Computed values

We ran r2SCAN on IrMgBiO$_6$ in P$\bar{3}$1c and found that its ΔE$_f$ is -1.3 eV atom⁻¹.